DFT results

Within harmonic transition-state theory on rev-vdW-DF2, the reaction Ru(C6H6)* + O* → Ru(cyclo[CCHCHCHCHCH])* + OH* on Ru(10-15) (remark: this method missed its lab check on barriers; an adsorbate's ring lies on the surface, and has nearly left its metal) is found to have a log10 of the backward rate constant in s⁻¹ (300 °C, per site at unit coverages) of 1.0.